[AM05] Y2C electride (R-3m): calculated band gap Eg = 0.0 eV [experimental value: band gap = 0 eV (metallic, no gap)]